First-principles data

[ωB97M-V//ωB97X-D3(BJ)] gas-phase dissociation IrCp(C4H6)⁻ (rearranged) → IrCp⁻ + 1,3-C4H6, ligand: butadiene (remark: not checked against measurements; the ion is at best metastable): reaction energy for dissociation at 0 K = 2.87 eV